Relaxed structures from a DFT study of a regular Hf atom (as a self-trapping site) near the interface of amorphous HfO2 on amorphous In3GaZn2O8

They can include metastable forms and reference structures, such as a clean host or a free molecule. Learned potentials proposed many of the starting structures, and made any amorphous part.

A periodic cell (Ga10Hf40In30O160Zn20, charge -1, net moment 1 μB), relaxed in r2SCAN:
260
Lattice="11 0 0 0 11 0 0 0 26.6804" pbc="T T T"
O 4.338 5.717 0.317
In 1.726 9.247 0.278
O 5.064 10.983 0.505
Ga 0.833 4.07 0.741
O 3.479 8.244 0.718
O 10.498 5.374 0.892
In 9.618 1.821 0.951
Zn 5.06 1.856 1.075
O 0.414 7.756 1.115
O 6.987 5.282 1.428
Zn 6.904 7.381 1.423
O 7.419 9.637 1.472
O 8.854 7.325 1.567
In 9.625 9.369 1.804
O 0.561 2.601 1.897
O 0.712 10.18 1.92
O 1.934 5.025 1.997
In 4.853 9.493 1.97
In 1.849 0.941 2.057
In 3.664 6.479 2.105
Zn 7.23 0.384 2.308
In 8.876 5.252 2.327
O 3.558 2.15 2.404
Ga 0.739 6.445 2.41
O 9.241 0.386 2.478
O 6.401 2.238 2.517
Zn 5.931 4.094 2.485
O 9.121 3.184 2.748
O 5.387 7.59 2.755
O 3.134 10.395 2.965
Zn 3.019 3.776 3.323
O 2.13 7.316 3.298
O 4.588 5.002 3.477
O 5.797 10.675 3.553
O 10.516 5.878 3.662
Zn 4.287 0.87 3.804
In 1.567 9.22 3.773
O 10.284 9.059 3.898
Zn 7.751 2.405 3.962
In 10.97 3.409 3.972
O 0.707 1.283 4.227
O 7.885 5.61 4.223
In 9.975 0.108 4.524
In 5.766 6.567 4.667
In 9.246 7.357 4.688
O 1.854 3.86 4.848
O 8.027 0.67 4.947
O 7.281 8.069 4.907
In 6.654 9.927 5.348
O 3.533 1.377 5.451
O 7.046 3.075 5.663
O 9.783 3.663 5.651
O 3.868 6.883 5.749
Ga 8.075 4.64 5.841
O 1.885 9.164 5.84
In 1.56 1.349 6.199
In 2.611 5.241 6.232
O 6.305 5.465 6.352
O 4.755 9.705 6.376
O 10.731 0.093 6.524
O 9.891 7.987 6.56
Ga 3.41 8.427 6.626
Ga 4.257 0.43 6.865
Zn 5.484 3.57 6.855
In 7.64 1.431 6.955
Zn 0.321 9.211 6.981
O 7.488 10.359 7.225
O 5.574 1.563 7.423
O 8.795 5.361 7.429
O 3.802 4.178 7.513
O 0.996 5.575 7.45
In 10.544 4.022 7.677
O 2.719 0.385 7.848
O 0.854 2.339 7.936
Ga 9.125 7.105 7.935
O 9.073 2.333 8.101
Zn 6.447 6.032 8.15
O 2.982 8.093 8.443
In 10.341 0.6 8.567
O 6.355 4.049 8.792
O 7.528 7.588 8.757
O 0.535 9.759 8.884
Zn 1.393 6.699 8.986
In 7.04 9.712 9.12
O 10.383 7.037 9.283
Zn 5.417 1.317 9.423
Zn 2.109 2.06 9.387
In 2.649 9.962 9.459
In 4.348 4.446 9.553
O 4.924 10.395 9.612
O 7.281 1.159 9.734
O 9.086 10.038 9.746
In 8.02 3.34 9.776
O 10.03 4.264 9.808
O 5.327 6.395 9.757
O 3.995 2.447 9.912
O 2.672 5.641 10.186
Ga 10.524 8.795 10.277
O 10.447 1.238 10.522
In 3.736 7.378 10.644
O 2.296 0.53 10.748
O 1.293 7.903 10.747
Ga 9.781 5.927 10.792
In 6.981 7.075 11.037
O 1.649 3.022 11.189
O 7.985 5.273 11.179
O 6.596 9.102 11.157
In 8.565 0.569 11.271
O 9.148 7.677 11.342
In 10.611 3.066 11.63
O 3.48 9.164 11.597
Ga 5.105 10.139 11.587
O 8.496 2.7 11.791
Zn 0.76 0.392 11.862
In 3.555 1.956 11.959
O 4.042 4.092 12.1
In 2.042 4.863 12.08
O 10.828 9.691 12.075
O 5.418 0.903 12.245
O 10.865 5.267 12.18
O 5.249 6.824 12.464
In 1.373 8.346 12.797
Zn 8.088 4.251 12.92
O 8.062 10.685 13.046
In 9.128 8.795 13.119
O 10.797 1.504 13.164
Ga 4.981 5.163 13.221
O 2.259 6.488 13.445
O 2.595 0.997 13.576
O 5.184 9.86 13.666
O 6.406 4.168 13.767
O 1.211 3.904 13.941
O 10.685 7.569 13.932
Zn 5.81 8.031 13.947
O 7.671 7.665 14.013
Hf 6.353 0.421 14.21
O 9.261 4.641 14.404
Hf 0.075 5.652 14.387
Zn 3.372 10.378 14.356
Zn 9.772 0.717 14.697
Hf 1.172 2.045 14.692
O 2.251 8.78 14.71
O 4.329 5.324 14.979
O 5.214 1.955 15.068
O 8.066 0.438 15.402
Hf 3.112 6.968 15.385
O 0.468 10.938 15.384
Zn 8.309 6.727 15.524
O 10.421 2.42 15.687
Hf 5.831 3.922 15.735
O 4.883 7.983 15.665
O 1.521 5.839 15.953
O 2.462 2.41 16.221
O 5.827 10.775 16.163
O 10.028 5.992 16.262
O 3.101 10.76 16.304
O 7.501 2.828 16.352
Hf 9.272 3.904 16.406
O 6.968 5.469 16.36
Hf 1.361 9.748 16.665
Hf 4.341 1.246 16.829
O 7.645 7.962 17.021
Hf 5.806 8.944 17.182
Hf 7.79 0.946 17.32
O 4.684 3.426 17.322
O 2.505 7.842 17.318
O 10.803 8.314 17.384
O 0.115 4.112 17.612
Hf 0.634 6.443 17.701
O 9.481 10.701 17.655
Hf 1.998 3.335 17.909
O 8.622 4.658 18.204
O 5.939 1.292 18.302
O 9.219 2.078 18.281
Hf 7.081 6.033 18.328
Hf 9.032 8.826 18.322
O 5.307 7.396 18.415
O 4.492 9.902 18.523
O 7.221 10.043 18.509
O 1.287 10.679 18.476
O 3.359 1.91 18.668
O 2.183 5.176 18.751
O 0.886 2.138 19.123
Hf 10.477 0.567 19.237
O 5.977 4.837 19.335
Hf 3.591 8.15 19.347
Hf 5.238 3.019 19.427
Hf 10.033 3.677 19.437
O 10.668 5.87 19.518
O 8.346 7.2 19.477
O 1.466 7.712 19.737
O 10.003 9.494 19.995
Hf 5.901 10.705 20.029
Hf 2.5 0.675 20.071
O 6.821 2.45 20.497
O 4.515 1.04 20.715
O 9.821 1.94 20.721
O 8.698 4.509 20.726
Hf 1.518 5.775 20.656
O 3.617 6.598 20.66
O 2.719 9.702 20.717
O 5.097 9.049 20.913
O 0.641 0.181 21.006
O 0.476 3.992 21.045
O 4.279 3.696 21.125
Hf 9.287 6.351 21.141
Hf 0.7 9.075 21.188
O 7.338 10.669 21.377
O 2.298 1.925 21.703
O 0.093 6.979 21.89
Hf 7.487 3.48 21.996
Hf 0.319 2.14 22.087
O 8.023 7.616 22.086
Hf 4.397 5.494 22.205
O 6.409 5.199 22.379
O 2.26 5.635 22.541
Hf 4.147 2.145 22.639
Hf 3.91 9.127 22.58
Hf 8.207 9.532 22.659
O 1.964 8.56 22.812
O 10.222 9.399 22.791
O 4.184 0.028 23.104
O 8.854 5.364 23.079
O 6.185 2.351 23.244
O 8.896 2.607 23.276
O 4.809 7.359 23.268
O 4.035 4.049 23.609
O 0.605 0.665 23.728
O 0.44 3.243 23.813
Hf 7.256 6.587 23.803
Hf 1.349 6.869 23.831
O 8.617 10.919 24.245
O 7.274 8.65 24.256
Hf 9.728 4.194 24.54
O 3.216 1.836 24.55
Hf 7.519 1.698 24.679
Hf 10.506 10.238 24.694
O 3.755 9.187 24.846
O 6.13 0.18 24.913
O 10.93 5.9 24.896
O 5.757 5.777 24.994
O 2.803 6.297 25.046
O 0.588 8.495 25.238
Hf 4.12 0.11 25.256
Hf 1.176 1.875 25.281
O 8.041 3.506 25.486
O 8.401 6.264 25.486
Hf 3.864 4.292 25.583
Hf 4.487 7.369 25.59
Hf 7.278 9.885 26.079
O 10.84 0.547 26.204
O 10.596 3.104 26.185
O 9.286 9.138 26.209
O 5.296 3.114 26.327
O 2.165 3.508 26.272
Zn 6.751 4.671 26.307
Hf 10.03 7.103 26.349
O 2.382 0.301 26.496
O 6.052 8.267 26.543
O 7.926 0.952 26.63

A periodic cell (Ga10Hf40In30O160Zn20, charge -1, net moment 1 μB), relaxed in HSE06:
260
Lattice="11 0 0 0 11 0 0 0 26.6804" pbc="T T T"
O 4.332 5.772 0.316
In 1.718 9.24 0.271
O 5.046 0.019 0.515
Ga 0.821 4.074 0.749
O 3.483 8.283 0.704
O 10.489 5.381 0.895
In 9.629 1.824 0.956
Zn 5.065 1.88 1.109
O 0.421 7.758 1.097
O 7.023 5.306 1.421
Zn 6.899 7.394 1.417
O 8.855 7.354 1.541
O 7.419 9.673 1.46
In 9.605 9.393 1.796
O 0.585 2.583 1.889
O 0.692 10.198 1.888
In 1.881 0.939 1.959
O 1.934 5.061 1.96
In 4.843 9.523 1.964
In 3.663 6.521 2.103
Zn 7.217 0.399 2.337
In 8.892 5.272 2.347
O 3.554 2.151 2.427
Ga 0.737 6.459 2.405
O 9.231 0.406 2.474
O 6.443 2.279 2.507
Zn 5.948 4.131 2.468
O 5.38 7.627 2.744
O 9.164 3.21 2.762
O 3.105 10.406 2.925
Zn 3.02 3.815 3.277
O 2.123 7.363 3.26
O 4.599 5.039 3.443
O 10.49 5.966 3.648
O 5.758 10.699 3.555
In 1.523 9.251 3.716
Zn 4.207 0.851 3.844
O 10.249 9.09 3.881
Zn 7.768 2.444 3.971
In 10.991 3.362 4.004
O 7.884 5.625 4.235
O 0.659 1.288 4.293
In 9.937 0.115 4.524
In 5.752 6.585 4.666
In 9.223 7.389 4.68
O 1.844 3.985 4.765
O 7.997 0.679 4.939
O 7.261 8.094 4.879
In 6.62 9.935 5.338
O 3.463 1.324 5.505
O 7.056 3.1 5.682
O 9.793 3.688 5.65
O 3.823 6.905 5.686
O 1.839 9.274 5.768
Ga 8.082 4.661 5.856
In 1.515 1.145 6.25
In 2.59 5.26 6.22
O 4.729 9.708 6.347
O 6.31 5.513 6.357
O 10.647 0.031 6.535
Ga 3.347 8.46 6.539
O 9.887 7.921 6.563
Ga 4.244 0.411 6.91
In 7.617 1.43 6.944
Zn 5.497 3.598 6.871
Zn 0.303 9.169 6.982
O 7.435 10.367 7.218
O 5.557 1.575 7.409
O 3.82 4.25 7.496
O 8.8 5.307 7.466
O 1.012 5.51 7.492
In 10.564 3.97 7.669
O 2.726 0.3 7.918
O 0.838 2.252 7.93
Ga 9.143 7.039 7.95
O 9.063 2.307 8.083
Zn 6.37 6.053 8.171
O 2.84 8.098 8.285
In 10.294 0.572 8.57
O 6.327 4.083 8.818
O 7.533 7.554 8.756
O 0.479 9.756 8.879
Zn 1.469 6.716 8.98
In 7.027 9.665 9.098
O 10.405 7.013 9.299
Zn 5.413 1.321 9.412
Zn 2.131 1.931 9.358
In 4.3 4.465 9.533
In 2.62 9.798 9.522
O 4.998 10.388 9.595
O 7.277 1.242 9.747
In 8.012 3.349 9.75
O 10.027 4.231 9.801
O 5.263 6.42 9.826
O 9.036 10.033 9.751
O 3.983 2.458 9.902
O 2.658 5.643 10.256
Ga 10.503 8.791 10.265
O 10.419 1.191 10.525
O 1.324 8.011 10.727
O 2.315 0.446 10.751
Ga 9.793 5.898 10.785
In 6.996 7.05 10.983
In 3.763 7.194 11.096
O 1.642 2.959 11.197
O 8.001 5.265 11.176
O 6.635 9.068 11.171
In 8.52 0.574 11.257
O 9.158 7.655 11.334
Ga 5.152 10.126 11.548
In 10.604 3.024 11.577
O 3.558 9.145 11.572
Zn 0.751 0.377 11.844
O 8.51 2.7 11.776
In 3.556 1.916 11.93
O 4.03 4.053 12.137
In 2.028 4.78 12.112
O 10.801 9.679 12.093
O 5.419 0.879 12.241
O 10.869 5.23 12.178
O 5.381 6.749 12.54
In 1.322 8.318 12.793
Zn 8.045 4.21 12.907
O 8.064 10.697 13.038
In 9.116 8.79 13.085
O 10.828 1.512 13.16
O 2.57 6.581 13.205
Ga 4.967 5.098 13.274
O 2.62 1.007 13.576
O 5.206 9.855 13.686
O 6.391 4.106 13.806
O 10.693 7.494 13.873
O 1.23 3.931 13.963
Zn 5.864 8.043 13.973
O 7.724 7.741 14.104
Hf 6.361 0.416 14.211
Zn 3.375 10.366 14.333
O 9.197 4.602 14.421
Hf 10.977 5.583 14.374
Zn 9.788 0.732 14.694
Hf 1.19 2.032 14.684
O 2.23 8.773 14.666
O 4.32 5.303 15.017
O 5.216 1.931 15.102
Hf 3.129 6.993 15.345
O 8.076 0.462 15.395
O 0.49 10.954 15.398
Zn 8.293 6.72 15.573
O 10.442 2.441 15.667
O 4.89 7.977 15.673
Hf 5.823 3.903 15.775
O 1.486 5.911 15.833
O 2.464 2.38 16.233
O 5.867 10.772 16.19
O 10.01 5.957 16.257
O 3.123 10.724 16.293
O 7.487 2.817 16.392
Hf 9.261 3.87 16.434
O 6.953 5.457 16.388
Hf 1.376 9.742 16.674
Hf 4.345 1.218 16.848
O 7.643 7.944 17.066
Hf 5.812 8.938 17.198
Hf 7.785 0.926 17.319
O 4.663 3.398 17.344
O 2.486 7.833 17.27
O 10.798 8.3 17.383
O 0.141 4.118 17.599
Hf 0.648 6.426 17.649
O 9.469 10.696 17.671
Hf 2.021 3.323 17.911
O 9.248 2.088 18.246
O 8.639 4.665 18.214
O 5.945 1.277 18.327
Hf 9.042 8.819 18.343
Hf 7.086 6.029 18.351
O 5.314 7.398 18.433
O 4.498 9.899 18.525
O 7.221 10.03 18.522
O 1.29 10.682 18.473
O 3.365 1.895 18.68
O 2.186 5.19 18.711
O 0.901 2.143 19.123
Hf 10.489 0.576 19.228
O 5.979 4.819 19.324
Hf 5.244 3.004 19.45
Hf 10.056 3.687 19.433
Hf 3.623 8.155 19.393
O 10.691 5.888 19.504
O 8.354 7.198 19.497
O 1.51 7.731 19.751
O 10.02 9.501 19.997
Hf 5.895 10.701 20.03
Hf 2.499 0.686 20.09
O 6.829 2.458 20.513
Hf 1.534 5.791 20.636
O 4.518 1.042 20.724
O 9.838 1.952 20.701
O 8.715 4.509 20.722
O 3.631 6.569 20.655
O 2.72 9.725 20.739
O 5.072 9.035 20.906
O 0.641 0.196 21
O 0.489 4.005 21.029
O 4.296 3.696 21.147
Hf 9.307 6.347 21.14
Hf 0.71 9.086 21.191
O 7.323 10.641 21.379
O 2.302 1.935 21.714
O 0.112 6.989 21.877
Hf 7.492 3.502 22.002
Hf 0.32 2.155 22.082
O 8.052 7.611 22.095
Hf 4.393 5.5 22.232
O 6.41 5.217 22.384
O 2.259 5.645 22.531
Hf 3.907 9.146 22.6
Hf 4.155 2.155 22.655
Hf 8.22 9.527 22.658
O 1.969 8.57 22.816
O 10.235 9.405 22.79
O 4.201 0.044 23.115
O 8.855 5.356 23.064
O 6.194 2.365 23.248
O 8.9 2.619 23.271
O 4.801 7.377 23.264
O 4.037 4.054 23.631
O 0.598 0.687 23.715
O 0.427 3.258 23.81
Hf 7.268 6.59 23.801
Hf 1.352 6.876 23.824
O 8.625 10.917 24.23
O 7.29 8.651 24.251
O 3.212 1.835 24.557
Hf 9.717 4.219 24.552
Hf 7.54 1.7 24.665
Hf 10.517 10.252 24.689
O 3.763 9.208 24.837
O 6.139 0.196 24.926
O 10.937 5.916 24.895
O 5.761 5.806 24.996
O 2.815 6.314 25.032
O 0.597 8.513 25.231
Hf 4.128 0.126 25.266
Hf 1.168 1.903 25.262
O 8.024 3.515 25.462
O 8.427 6.243 25.463
Hf 3.845 4.337 25.601
Hf 4.496 7.397 25.592
Hf 7.299 9.902 26.073
O 10.847 0.572 26.184
O 10.584 3.117 26.19
O 9.3 9.153 26.201
O 2.15 3.526 26.264
Zn 6.747 4.677 26.308
O 5.258 3.179 26.389
Hf 10.03 7.114 26.358
O 2.377 0.298 26.494
O 6.062 8.295 26.532
O 7.961 0.966 26.602
